Simulation summary

| Formula | Space group | System | Theory | Remark | Result |
|---|---|---|---|---|---|
| Nb2PtPd | I4/mmm | - | DFT (LDA) | - | formation energy from the elements -0.53 eV atom⁻¹ |
| Ca2SrSn2O7 | I4/mmm | - | DFT (PBEsol) | - | lowest q = 0 optical phonon frequency ν_opt (minus sign if imaginary) -94.47 cm-1; orientationally averaged electronic relative permittivity εr,∞ 4.096; orientationally averaged refractive index in the long-wavelength limit 2.024; double refraction (ne − no) 0.021 |
| GaAl2As2Sb | Cm | - | DFT (r2SCAN) | without LO-TO splitting | top zone-centre optical mode 355 cm-1 |
| MgB2GeO6 | R-3 | - | DFT (PBEsol) | - | harmonic average of the effective mass of holes over crystal directions 1.407 m0; Voigt–Reuss–Hill shear modulus 100.3 GPa; aggregate Young's modulus Y (VRH) 249.3 GPa; elastic stiffness constant C11 392.5 GPa; elastic stiffness constant C12 110.4 GPa |
| In3SeS | P2/m | - | hybrid DFT (HSE06) | - | average volume per atom 26.2 A^3/atom |
| Cu2Al | I4/mmm | on the lattice of Au2Al | DFT (PBEsol) | - | electronic DOS in a window of about ±0.2 eV centered on the Fermi energy 0.324 states/eV per atom; average Fermi velocity 9.473 10⁵ m/s |
| RbAuICl | R3m | - | optPBE-vdW | doubtful: it relaxed to a cell whose proportions differ from the given one's by over 8% | formation energy from the elements -1.11 eV atom⁻¹ |
| MgTiRuIr | F-43m | - | PET-MAD-S 1.6 (machine-learned potential) | without LO-TO splitting | top zone-centre optical mode 329 cm-1 |
| HfSn3S6Se2 | C2/m | - | DFT (PBEsol) | without LO-TO splitting | top zone-centre optical mode 308 cm-1 |
| Zr3AgZn2 | P4/mmm | under biaxial strain of +1.6% in the (001) plane | PET-MAD-S 1.6 (machine-learned potential) | - | energy relative to the unstrained structure 0.685 meV per atom; mean in-plane normal stress in the tension-positive convention 0.297 GPa |
| CdGaAsSe | R3m | - | hybrid DFT (HSE06) | - | computed minimum direct band gap 0.939 eV |
| Mn3MoS8 | R-3m | - | hybrid DFT (HSE06) | doubtful: it includes the strain energy of another functional's geometry | formation energy from the elements -0.54 eV atom⁻¹ |